1. KMnZnAs2 [I-4m2]: DFT-r2SCAN atomic volume 23.3 Å³ per atom
2. Mg4CoO5 [I4/m], double counting: fixed, kelvin: 600: PBEsol+DMFT at 600 K with a fixed double counting, paramagnetic largest persistent on-site moment along one axis in the paramagnetic DMFT solution 2.8 μ_B, maximum root-mean-square z component of the instantaneous local moment in DMFT 2.80 μ_B